Simulation summary

Formula, Symmetry, System, Method, Density of electronic states g(E) within roughly 0.4 eV on either side of the Fermi level [states/eV per atom], Maximum site-projected spin moment [μ_B]
MnRh2Cd4, P4/mmm, on the lattice of MnRh2Ga4, DFT-LDA, 0.583, 3.057